DFT results

DFT (r2SCAN) predicts that the (11-20) surface of ScAl9N10 (space group P3m1) has a surface energy of 2.3 J/m².

r2SCAN+rVV10 gives SnV₂Br₆ (space group C2/m) a shear modulus of 8 GPa and a Young's modulus of 22 GPa.

r2SCAN+U predicts that Gd7Cu16ZnO32 (space group P1) has a shear modulus of 63 GPa and a Young's modulus of 166 GPa.

DFT (r2SCAN) gives La₂Au₂Al (space group Immm) a shear modulus of 18 GPa and a Young's modulus of 49 GPa.

r2SCAN+rVV10 gives CsBa3(CN2)(N3)F4 (space group P-42m) a density of 4.43 g/cm³, an energy above competing phases of 18 meV/atom and a cohesive energy of 5.20 eV/atom.

r2SCAN+rVV10 predicts that CsLaZnTe₃ (space group Cmcm) has a shear modulus of 11 GPa and a Young's modulus of 27 GPa.

hybrid DFT (HSE06) predicts that La₂ThHfO₇ (space group Cmcm) has a theoretical least direct gap of 5.17 eV.

r2SCAN+rVV10 predicts that Ba₉Sb₂Te₆ (space group P3̄1m) has a volume of 46 Å³ per atom.

r2SCAN+rVV10 gives Na₃ScCl₆ (space group C2/m) (no spin) a formation energy of -2.3 eV per atom.

DFT (r2SCAN) gives the (10-2) surface of CoNi3Si4 (space group P21/m) (no spin) a work function of 5.1 eV.

hybrid DFT (HSE06) gives Tl₃LuIn₂Se₆ (space group C2/m) a theoretical least direct gap of 0.78 eV and a theoretical band gap with spin-orbit coupling of 0.46 eV.

DFT (r2SCAN) predicts that Ni5Be4Zn (space group R-3m) (remark: the magnetic order is undecided) has a magnetic moment of 0.0 μB per atom.

DFT (r2SCAN) gives a H interstitial defect (Hᵢ) in Ti₂Ga₅Ge (space group P4/mmm) a binding energy of one added H atom of -0.95 eV, a volume that one added H atom takes up of 3.1 Å³ and a change of the cell's net moment with one H atom added of 0.00 μB.

hybrid DFT (HSE06) gives m-GaTe a magnetic moment of 0.0 μB per atom.

DFT (r2SCAN) predicts that DySbTe (space group P4/nmm) (face: (0 0 1)) has a share of the equilibrium shape on {001} of 36 %.

DFT (r2SCAN) gives NbNi5Zn2Sb2 (space group I4/mmm) (remark: the magnetic order is undecided) a largest atomic moment of 0.30 μB, a magnetisation of 0.00 T, a size of the spin polarisation at Fermi level of 0.00 % and a lead of parallel spins over the best other order of -2 meV per magnetic atom.

r2SCAN+rVV10 predicts that AgNbMoS₄ (space group Cmcm) has a formation energy of -0.9 eV per atom.

G₀W₀@r2SCAN predicts that Cs₈Pb₇SnO₁₂ (space group P1) (start: r²SCAN) has a least direct gap by G0W0 from r2SCAN of 3.91 eV and an excess of the least direct gap over the band gap by G0W0 from r2SCAN of 0.00 eV.

DFT (r2SCAN) predicts that LaRu (space group Cmcm) has a formation energy of -0.1 eV per atom.

G₀W₀@r2SCAN predicts that La₃BiO₆ (space group R3̄) has a theoretical band gap by G0W0 of 4.45 eV.

an optimally tuned hybrid with spin-orbit coupling predicts that AlSiTe (space group R3̄m) has a theoretical band gap of 1.6 eV.

DFT (r2SCAN) gives Be₁₃C₅N₂ (space group I4̄m2) a formation energy of -0.5 eV per atom.

DFT (r2SCAN) gives a (100)-oriented surface of CsCu₂VTe₄ (space group Pma2) an ionization energy of 2.5 eV.

DFT (r2SCAN) gives TlCrGeSeS₃ (space group P1̄) a density of 4.59 g/cm³, an energy above competing phases of 36 meV/atom and a cohesive energy of 3.61 eV/atom.